Computed values

At the rSCAN level, Sn2Ge3Si3 (space group Cm) shows an average DOS within approximately ±0.2 eV of the Fermi level of 0.025 states/eV per atom.
According to PBEsol, PtCuAl4 (space group P4/mmm) has an average DOS within approximately ±0.2 eV of the Fermi level of 0.365 states/eV per atom.
According to LAK, CaCdPb (space group P-62m) (-1% uniaxial strain parallel to [1-100]) has an average DOS within approximately ±0.2 eV of the Fermi level of 0.145 states/eV per atom.
At the PBEsol level, CoPd (space group R-3m) (+1.5% (10-10) biaxial strain, out-of-plane dimension fixed) shows an average DOS within approximately ±0.2 eV of the Fermi level of 1.145 states/eV per atom, a Fermi velocity averaged over the Fermi surface of 3.460 10⁵ m/s, a spin polarisation in the vicinity of the Fermi level of -74.39 %, a maximum spin magnetic moment on a single atom of 2.009 μ_B, an E_strain of 8.471 meV/atom and a mean biaxial stress (tension positive) of 6.730 GPa. Experiment gives unstrained CoPd (phase not stated) an ordered moment of 1.97 μB (for Co, neutron diffraction).
According to r²SCAN, hexagonal Ni2In (remark: doubtful: the average over energy may be far from the value at the Fermi level itself, and can even change the other way) has an average DOS within approximately ±0.2 eV of the Fermi level of 0.578 states/eV per atom.
At the BLYP level, CrMoN2 (space group P-3m1) (+0.75% uniaxial strain parallel to [1-100]) shows an average DOS within approximately ±0.2 eV of the Fermi level of 0.741 states/eV per atom, a Fermi velocity averaged over the Fermi surface of 3.992 10⁵ m/s, an E_strain of 0.809 meV/atom and a σ_uniaxial (tensile > 0) of 3.094 GPa.
According to PBE, PbSnTe2 (space group Pmma) (remark: doubtful) has an average DOS within approximately ±0.2 eV of the Fermi level of 0.090 states/eV per atom.
According to PBEsol, Li6CS (space group P-6m2) (under biaxial strain of +3% in the (0001) plane) has an average DOS within approximately ±0.2 eV of the Fermi level of 0.101 states/eV per atom, an E_strain of 7.263 meV/atom and a mean biaxial stress (tension positive) of 3.126 GPa.
According to PBE+SOC, Cd2Bi (space group P6_3/mmc) (remark: doubtful) has an average DOS within approximately ±0.2 eV of the Fermi level of 0.522 states/eV per atom.
At the PBEsol level, Cu3Sn (space group P6_3/mmc) shows an average DOS within approximately ±0.2 eV of the Fermi level of 0.271 states/eV per atom.
At the LDA level, Na4PNF2 (space group P3m1) (pressure: 3 GPa) shows an average DOS within approximately ±0.2 eV of the Fermi level of 0.164 states/eV per atom.
According to r²SCAN, W3Mo2 (space group Fmmm) has an average DOS within approximately ±0.2 eV of the Fermi level of 0.483 states/eV per atom.
According to PBEsol, HfZr2CN2 (space group I4mm) (under biaxial strain of +2.4% in the (001) plane) has an average DOS within approximately ±0.2 eV of the Fermi level of 0.286 states/eV per atom.
At the PBEsol level, TiIrCo2 (space group P4/mmm) shows an average DOS within approximately ±0.2 eV of the Fermi level of 1.067 states/eV per atom and a Fermi velocity averaged over the Fermi surface of 3.090 10⁵ m/s.
At the PBE+D3(BJ) level, HfZrSe2Te2 (space group Pm) (+1% uniaxial strain parallel to [010]) shows an average DOS within approximately ±0.2 eV of the Fermi level of 0.200 states/eV per atom, an E_strain of 0.578 meV/atom and a σ_uniaxial (tensile > 0) of 0.796 GPa.
According to LDA, LaCo2Ge2 (space group I4/mmm) (pressure: 8 GPa) (remark: doubtful: the average over energy may be far from the value at the Fermi level itself, and can even change the other way) has an average DOS within approximately ±0.2 eV of the Fermi level of 0.755 states/eV per atom.
According to GFN1-xTB (tight binding), GeSi4C5 (space group Cm) has an average DOS within approximately ±0.2 eV of the Fermi level of 0.066 states/eV per atom.
According to r²SCAN+rVV10, Hf3S2Se2Te2 (space group C2/m) (remark: doubtful) has an average DOS within approximately ±0.2 eV of the Fermi level of 0.049 states/eV per atom.
At the PBEsol level, Sc2InPAs2 (space group P-6m2) (lattice parameters set to Sc2GaPAs2 values) shows an average DOS within approximately ±0.2 eV of the Fermi level of 0.306 states/eV per atom.
At the PBE level, Sr2NbTiO6 (space group P4/mmm) ([110]–[001] shear strain: +0.75%) shows an average DOS within approximately ±0.2 eV of the Fermi level of 0.204 states/eV per atom, an E_strain of 0.188 meV/atom and a τ of 0.627 GPa.
At the SCAN level, rock-salt VC (space group Fm-3m) shows an average DOS within approximately ±0.2 eV of the Fermi level of 0.538 states/eV per atom, a Fermi velocity averaged over the Fermi surface of 4.905 10⁵ m/s, a shear modulus (VRH average) of 249.2 GPa, a Hill-averaged Young's modulus of 599.6 GPa, a C11 of 672.6 GPa and a C12 of 168.9 GPa. As measured, it has a shear modulus of 157 GPa (298 K) and a Young's modulus of 420 GPa.
According to PBEsol, NbN (space group Fm-3m) (remark: doubtful) has an average DOS within approximately ±0.2 eV of the Fermi level of 0.434 states/eV per atom.
At the PBE level, Sc2Hf5ZrN2 (space group Amm2) (under biaxial strain of -0.75% in the (100) plane) shows an average DOS within approximately ±0.2 eV of the Fermi level of 0.634 states/eV per atom, an E_strain of 1.715 meV/atom and a mean biaxial stress (tension positive) of -1.944 GPa.
At the AM05 level, PtNiSi2 (space group Pmn2_1) (+1.6% (100) biaxial strain, out-of-plane dimension fixed) shows an average DOS within approximately ±0.2 eV of the Fermi level of 0.317 states/eV per atom.